Simulation summary

1. Cu1 Rh2 S4 (I4_1/amd, #141): DFT-PBEsol (remark: doubtful) density of states within about 0.4 eV of the Fermi level 0.476 states/eV per atom
2. AlB2P2As (P3m1), (11-20) surface, 6.7 Å film: DFT-PBEsol electron affinity 4.8 eV